DFT (r2SCAN) gives tetragonal LaPtBN in P4/nmm an optical reflectivity R at 450 nm of 29 %, an optical reflectivity R at 550 nm of 25 %, an optical reflectivity R at 633 nm of 27 % and an optical reflectivity R at 650 nm of 28 %.
r²SCAN+U predicts that MnCr2VO8 in Cmmm has an optical reflectivity R at 450 nm of 31 %, an optical reflectivity R at 550 nm of 22 %, an optical reflectivity R at 633 nm of 26 % and an optical reflectivity R at 650 nm of 27 %.
DFT (r2SCAN) predicts that monoclinic LiZr5P6 in C2/m has an optical reflectivity R at 450 nm of 39 %, an optical reflectivity R at 550 nm of 38 %, an optical reflectivity R at 633 nm of 38 % and an optical reflectivity R at 650 nm of 37 %.
DFT (r2SCAN) gives tetragonal Co3ZnAl4 in P4/mmm an optical reflectivity R at 450 nm of 48 %, an optical reflectivity R at 550 nm of 54 %, an optical reflectivity R at 633 nm of 51 % and an optical reflectivity R at 650 nm of 52 %.
DFT (r2SCAN) predicts that orthorhombic CaAg2GaAl in Imm2 has an optical reflectivity R at 450 nm of 59 %, an optical reflectivity R at 550 nm of 68 %, an optical reflectivity R at 633 nm of 62 % and an optical reflectivity R at 650 nm of 63 %.
DFT (r2SCAN) predicts that orthorhombic ScPt2Zn in Pmmn has an optical reflectivity R at 450 nm of 47 %, an optical reflectivity R at 550 nm of 56 %, an optical reflectivity R at 633 nm of 64 % and an optical reflectivity R at 650 nm of 65 %.
DFT (r2SCAN) predicts that orthorhombic Ca2PtZn in Amm2 has an optical reflectivity R at 450 nm of 48 %, an optical reflectivity R at 550 nm of 51 %, an optical reflectivity R at 633 nm of 49 % and an optical reflectivity R at 650 nm of 50 %.
DFT (r2SCAN) gives tetragonal Dy2Pd2Cd in P4/mbm an optical reflectivity R at 450 nm of 47 %, an optical reflectivity R at 550 nm of 47 %, an optical reflectivity R at 633 nm of 55 % and an optical reflectivity R at 650 nm of 57 %.
r²SCAN+rVV10 predicts that cubic Ba4In6Bi7 in Im-3m has an optical reflectivity R at 450 nm of 60 %, an optical reflectivity R at 550 nm of 60 %, an optical reflectivity R at 633 nm of 59 % and an optical reflectivity R at 650 nm of 59 %.
DFT (r2SCAN) predicts that YMoB3 in P21/m has an optical reflectivity R at 450 nm of 43 %, an optical reflectivity R at 550 nm of 49 %, an optical reflectivity R at 633 nm of 49 % and an optical reflectivity R at 650 nm of 49 %.
DFT (r2SCAN) gives trigonal Zr10Ga6N in P-31m an optical reflectivity R at 450 nm of 44 %, an optical reflectivity R at 550 nm of 48 %, an optical reflectivity R at 633 nm of 51 % and an optical reflectivity R at 650 nm of 50 %.
DFT (r2SCAN) predicts that La2Rh5Zn2Bi in P4/mbm has an optical reflectivity R at 450 nm of 47 %, an optical reflectivity R at 550 nm of 52 %, an optical reflectivity R at 633 nm of 51 % and an optical reflectivity R at 650 nm of 51 %.